Simulation summary

compound	symmetry	case	functional	remark	result
cubic CaF$_2$	Fm$\bar{3}$m	Na on the Ca site next to Na on the Ca site (Na$_{Ca}$–Na$_{Ca}$)	HSE	-	association energy (> 0 is attractive) for Na$_{Ca}^{×}$ + Na$_{Ca}^{•}$ ⇌ (Na$_{Ca}$–Na$_{Ca}$)$^{•}$ 0.43 eV; association energy (> 0 is attractive) for Na$_{Ca}^{×}$ + Na$_{Ca}^{×}$ ⇌ (Na$_{Ca}$–Na$_{Ca}$)$^{×}$ 0.44 eV; association energy (> 0 is attractive) for Na$_{Ca}$′ + Na$_{Ca}^{×}$ ⇌ (Na$_{Ca}$–Na$_{Ca}$)′ 0.33 eV; association energy (> 0 is attractive) for Na$_{Ca}$′ + Na$_{Ca}$′ ⇌ (Na$_{Ca}$–Na$_{Ca}$)′′ -0.52 eV
rhombohedral Bi$_2$Se$_3$	R$\bar{3}$m	neutral Bi vacancy defect (Vac$_{Bi}$), Bi-rich	r2SCAN+rVV10	-	formation energy 2.88 eV
tetragonal Cd$_3$BeTe$_4$	I$\bar{4}$2m	Be vacancy defect (Vac$_{Be}$), in the growth that favours it most	r2SCAN+rVV10 with HSE06 band edges	-	defect formation energy at the valence band maximum (q = +2) 1.68 eV; defect formation energy at the valence band maximum (q = 0) 1.68 eV; defect formation energy at the valence band maximum (q = -1) 2.06 eV; defect formation energy at the valence band maximum (q = -2) 2.61 eV
Cs3Tb2DyS6	C2/m	Tb vacancy, in the growth that favours it most	r2SCAN+rVV10 with HSE06 band edges	further charges may be stable	formation energy (E$_F$ = E$_g$/2) 3.16 eV